Calculations on TiCl4 adsorbed on a full inhibitor layer of acetic acid (bound by AcOH + OH* → C2H3O2* + H2O; 3.4 per nm²), less one molecule per cell, on a-SiO2 with an OH site density of 4.1 sites/nm² (1.45 nm² supercell, gas pressure 10 Pa) with transition-state theory on HSE06-D3(BJ)//r2SCAN+rVV10 (remark: not checked against measurements; one patch of a glass that a learned potential made; the slab has a lower form; with estimated vibrations) yield a log10 of the equilibrium fractional coverage by the intact molecule, ignoring reactions (250 °C) of -4.5.